Calculated properties

According to PBEsol on HSE06 geometries, antisite As on the Ga sublattice next to B on the Ga site in cubic GaAs (q = +1, S = 1/2, approximate Cs symmetry) has a combined contribution of all arsenic atoms to the net spin magnetisation of 0.81 electrons, a combined contribution of all boron atoms to the net spin magnetisation of 0.02 electrons and a combined contribution of all gallium atoms to the net spin magnetisation of 0.16 electrons.